DFT results

Within HSE06 (relaxed in HSE06), substitutional N at the O site in low-density amorphous InGaZnO4 (ρ = 5.53 g/cm³) (at an O site originally bonded to Ga at 1.81 Å, Ga at 1.90 Å, In at 2.14 Å) (remark: a learned potential made the glass; not checked against measurements, and a related check on crystals missed; one site in one model) is found to have a (+/0) donor level below the conduction band of 1.36 eV, a (0/−) acceptor level below the conduction band of 0.60 eV, a (+/−) transition level above the valence band of 1.63 eV, a (+/0) donor level above the valence band of 1.25 eV and a (0/−) acceptor level above the valence band of 2.01 eV.

Within hybrid DFT (HSE06), Zn at the Si position in alpha-quartz SiO2 (net spin 0 μB at charge 0 and 1 μB at charge -1) (remark: a lower electronic state was found; one vibration describes it poorly; such values missed their lab check) is found to have a Huang-Rhys parameter for charge state 0, from the relaxed geometry of charge state -1 of 36, an effective phonon energy at charge 0, 0/-1 configuration coordinate of 43 meV, a Huang-Rhys parameter for charge state -1, from the relaxed geometry of charge state 0 of 260 and an effective phonon energy at charge -1, 0/-1 configuration coordinate of 19 meV.